DFT results

With r2SCAN, we obtain for an O atom (bonded to 2 In and 2 Zn; 3.40 Å from the defect) at an O vacancy holding one H (charge +1; as H on metal; the missing O was bonded to 1 Ga and 2 Zn; nearest metals Ga at 1.9 Å, Zn at 2.1 Å, Zn at 2.2 Å, Zn at 3.0 Å and Ga at 3.0 Å) in a-InGaZnO4 at a low density of 5.24 g/cm³ (remark: such values missed their lab check; a learned potential made the glass; includes a lasting rearrangement of the glass) a ¹⁷O quadrupole coupling C_Q (eQV_zz/h) of -1.45 MHz and a quadrupolar asymmetry parameter ηQ of 0.53.

Calculations on an O atom (bonded to 1 In and 2 Ga at 1.85 to 2.20 Å) in amorphous 1:2:1 indium-gallium-zinc oxide (pristine structure from quench run 4) with LAK on r2SCAN geometries (remark: such values missed their lab check; a learned potential made the glass; the sign means little, as η is near 1) yield a ¹⁷O quadrupole coupling C_Q (eQV_zz/h) of -3.11 MHz.

Calculations on an O atom (bonded to 3 In; 3.04 Å from the defect) at an O vacancy (charge 0; the missing O was bonded to 1 In, 1 Ga and 1 Zn; nearest metals Ga at 1.5 Å, Zn at 1.6 Å, In at 2.1 Å, In at 3.2 Å and In at 3.4 Å) in amorphous 4:2:3 indium-gallium-zinc oxide with LAK on r2SCAN geometries (remark: such values missed their lab check; a learned potential made the glass) yield a ¹⁷O quadrupole coupling C_Q (eQV_zz/h) of -3.35 MHz.

Calculations on an O atom (bonded to 3 In and 1 Zn; 2.46 Å from the defect) at an O vacancy (charge 0; the missing O was bonded to 3 In; nearest metals In at 1.4 Å, In at 2.1 Å, In at 2.2 Å, In at 3.2 Å and In at 3.6 Å) in amorphous 10:1:1 indium-gallium-zinc oxide with LAK on r2SCAN geometries (remark: such values missed their lab check; a learned potential made the glass) yield a ¹⁷O quadrupole coupling C_Q (eQV_zz/h) of 1.55 MHz.

Calculations on an O atom (bonded to 2 In and 1 Ga; to 2 In and 2 Ga without the defect; 2.56 Å from the defect) at an O vacancy (charge +2; the missing O was bonded to 4 In; nearest metals In at 2.4 Å, In at 2.6 Å, In at 2.6 Å, In at 2.7 Å and Ga at 3.8 Å) in amorphous In-Ga-Zn oxide (In:Ga:Zn = 3:2:1) with LAK on r2SCAN geometries (remark: such values missed their lab check; a learned potential made the glass) yield a ¹⁷O quadrupole coupling C_Q (eQV_zz/h) of 4.31 MHz.

With r2SCAN, we obtain for an O atom (bonded to 1 In and 3 Zn; 3.46 Å from the defect) at an O vacancy holding two H (charge +2; as one H on metal and a hydroxyl; the missing O was bonded to 2 In and 2 Zn; nearest metals Zn at 1.8 Å, In at 2.1 Å, In at 2.4 Å, Zn at 3.0 Å and Ga at 3.4 Å) in amorphous In-Ga-Zn oxide (In:Ga:Zn = 1:1:2) (remark: such values missed their lab check; a learned potential made the glass) a ¹⁷O quadrupole coupling C_Q (eQV_zz/h) of 2.34 MHz and a quadrupolar asymmetry parameter ηQ of 0.79.

Calculations on an O atom (bonded to 3 In and 1 Zn at 2.14 to 2.25 Å) in amorphous 5:1:6 indium-gallium-zinc oxide (pristine structure from quench run 2) with r2SCAN with semicore states (remark: such values missed their lab check; a learned potential made the glass; the sign means little, as η is near 1) yield a ¹⁷O quadrupole coupling C_Q (eQV_zz/h) of -1.67 MHz.

With HSE06 on r2SCAN geometries, we obtain for an O atom (bonded to 1 Ga and 2 Zn; to 1 Ga and 3 Zn without the defect; 3.70 Å from the defect) at an O vacancy (charge +2; the missing O was bonded to 1 Ga and 2 Zn; nearest metals Zn at 2.0 Å, Ga at 2.0 Å, Zn at 2.5 Å, Zn at 3.2 Å and Ga at 3.2 Å) in amorphous GaZnO_x (Ga/Zn = 1/5) (remark: such values missed their lab check; a learned potential made the glass) a ¹⁷O quadrupole coupling C_Q (eQV_zz/h) of 4.55 MHz.